DFT results

compound & case & method & remark & ¹⁷O quadrupolar coupling constant C_Q [MHz] & η (EFG) \\
\hline
amorphous In-Ga-Zn-O (In:Ga:Zn = 2:3:1) & O atom (bonded to 3 In at 2.05 to 2.13 Å), defect-free, quenched sample 5 & r2SCAN meta-GGA & such values missed their lab check; a learned potential made the glass & 5.12 & 0.31 \\